Simulation summary

Q: What does DD-RSH-CAM with spin-orbit coupling give for Be2SnGeP4 [I-4]?
A: The calculated DD-RSH-CAM Eg(min. direct) − Eg(fundamental) is 0.16 eV.

Q: What does DD-RSH-CAM with spin-orbit coupling give for KInTe2 [I4/mcm]?
A: The calculated DD-RSH-CAM Eg(min. direct) − Eg(fundamental) is 0.37 eV.

Task: estimate the DD-RSH-CAM with spin-orbit coupling result for beta-Ga2O3 [C2/m].
Answer: calculated DD-RSH-CAM Eg(min. direct) − Eg(fundamental) 0.00 eV

Task: estimate the DD-RSH-CAM with spin-orbit coupling result for Sr3Al2O6 [R-3m].
Answer: calculated DD-RSH-CAM Eg(min. direct) − Eg(fundamental) 0.02 eV

Q: What does DD-RSH-CAM with spin-orbit coupling give for tetragonal Hf3GeO8 [I-42m]?
A: The calculated DD-RSH-CAM Eg(min. direct) − Eg(fundamental) is 0.15 eV.

Task: estimate the DD-RSH-CAM with spin-orbit coupling result for Ca2CdSeS2 [Cmcm].
Answer: calculated DD-RSH-CAM Eg(min. direct) − Eg(fundamental) 0.48 eV

Task: estimate the DD-RSH-CAM with spin-orbit coupling result for MgZnTe2 [P-4m2].
Answer: calculated DD-RSH-CAM Eg(min. direct) − Eg(fundamental) 0.00 eV

Task: estimate the DD-RSH-CAM result for rock-salt MgS [Fm-3m].
Answer: calculated DD-RSH-CAM Eg(min. direct) − Eg(fundamental) 0.97 eV

Task: estimate the DD-RSH-CAM with spin-orbit coupling result for Ga2Sb2C4N2H16S7 [C2/c].
Answer: calculated DD-RSH-CAM Eg(min. direct) − Eg(fundamental) 0.10 eV

Q: What does DD-RSH-CAM with spin-orbit coupling give for pyrochlore Lu2Ti2O7 [Fd-3m]?
A: The calculated DD-RSH-CAM Eg(min. direct) − Eg(fundamental) is 0.04 eV.

Q: What does DD-RSH-CAM with spin-orbit coupling give for tetragonal RbNa2NbO4 [I-42m]?
A: The calculated DD-RSH-CAM Eg(min. direct) − Eg(fundamental) is 0.11 eV.

Q: What does DD-RSH-CAM with spin-orbit coupling give for Ba2SrO3 [Immm]?
A: The calculated DD-RSH-CAM Eg(min. direct) − Eg(fundamental) is 0.00 eV.

Task: estimate the DD-RSH-CAM with spin-orbit coupling result for orthorhombic K2Zr2O5 [Pnna].
Answer: calculated DD-RSH-CAM Eg(min. direct) − Eg(fundamental) 0.01 eV

Task: estimate the DD-RSH-CAM with spin-orbit coupling result for cubic Y3Sc2Ga3O12 [Ia-3d].
Answer: calculated DD-RSH-CAM Eg(min. direct) − Eg(fundamental) 0.00 eV

Q: What does DD-RSH-CAM with spin-orbit coupling give for cubic BAs [F-43m]?
A: The calculated DD-RSH-CAM Eg(min. direct) − Eg(fundamental) is 2.21 eV.

Q: What does DD-RSH-CAM with spin-orbit coupling give for wurtzite-stannite Cu2HgGeS4?
A: The calculated DD-RSH-CAM Eg(min. direct) − Eg(fundamental) is 0.00 eV.